Simulation summary

DFT (r2SCAN) run on interstitially dissolved O at the 61.9° Σ17 asymmetric boundary between (1 -5 5) and (-7 -1 1) grain faces in bcc Mo, 60 sites prescreened with a machine-learned potential, this one at rank 1 from the most stable, 0.71 solute atoms per square nanometre (remark: not checked against measurements; the solute changed the boundary's structure) finished: segregation energy from its most stable site in bulk Mo (negative if bound) = -2.35 eV